Calculated properties

GGA-PBEsol run on tetragonal Sr2TeSe2 (I4/mmm) finished: directionally averaged hole effective mass (harmonic mean) = 0.514 m₀
GGA-PBEsol run on trigonal barium aluminum iron oxide Ba2Al3FeO8 (P3) (remark: doubtful) finished: directionally averaged hole effective mass (harmonic mean) = 2.580 m₀
DFT-LDA run on Mg2AgCl5 (Cmcm) (remark: doubtful) finished: directionally averaged hole effective mass (harmonic mean) = 4.766 m₀
r²SCAN run on tetragonal cesium niobium oxide CsNbO3 (P4mm) (remark: doubtful) finished: directionally averaged hole effective mass (harmonic mean) = 1.589 m₀
vdW-DF run on C8H26Al2N4 (P-1), at 3 GPa finished: directionally averaged hole effective mass (harmonic mean) = 3.123 m₀
vdW-DF-C09 run on AgAlGeS4 (I-4), -1% uniaxial strain along [001] finished: directionally averaged hole effective mass (harmonic mean) = 1.161 m₀
GGA-PBEsol run on trigonal SrNiSO6 (P312), +0.5% (0001) biaxial strain finished: directionally averaged hole effective mass (harmonic mean) = 2.534 m₀, E(ε) − E(0) = 0.446 meV/atom, mean in-plane stress σ∥ (positive = tensile) = 1.565 GPa
r2SCAN+rVV10 run on triclinic C22H10Cl4N2 (P-1) (remark: doubtful) finished: directionally averaged hole effective mass (harmonic mean) = 2.463 m₀
rVV10 run on trigonal lead nickel bromide PbNi2Br6 (P-31m) finished: directionally averaged hole effective mass (harmonic mean) = 1.504 m₀, G_VRH = 6.98 GPa, VRH-averaged elastic modulus E = 19.07 GPa, elastic modulus C11 = 57.46 GPa, elastic modulus C12 = 23.10 GPa, elastic modulus C13 = 10.56 GPa
r²SCAN run on orthorhombic copper manganese titanium sulfide Cu2MnTiS4 (Fmm2), same cell size and shape as Cu2MnZrS4 (remark: doubtful) finished: directionally averaged hole effective mass (harmonic mean) = 1.304 m₀
DFT-LDA run on trigonal Hf3SSe5 (P31m) (remark: doubtful: the gap is so narrow that the bands may be inverted) finished: directionally averaged hole effective mass (harmonic mean) = 0.389 m₀
r²SCAN run on tetragonal magnesium tin oxide Mg2SnO4 (I-42d) (remark: doubtful) finished: directionally averaged hole effective mass (harmonic mean) = 2.978 m₀
DFT-LDA run on monoclinic strontium calcium tin sulfide Sr4CaSnS6 (C2/m) (remark: doubtful) finished: directionally averaged hole effective mass (harmonic mean) = 2.366 m₀
optPBE-vdW run on KCO2H (Cmcm) (remark: doubtful) finished: directionally averaged hole effective mass (harmonic mean) = 3.046 m₀
GGA-PBEsol run on Fr4NaAg3S4 (C2/m), at 4 GPa finished: directionally averaged hole effective mass (harmonic mean) = 0.936 m₀
r2SCAN+D3(BJ) run on monoclinic B2S2O9 (C2), +0.5% (001) biaxial strain finished: directionally averaged hole effective mass (harmonic mean) = 2.537 m₀, E(ε) − E(0) = 0.123 meV/atom, mean in-plane stress σ∥ (positive = tensile) = 0.900 GPa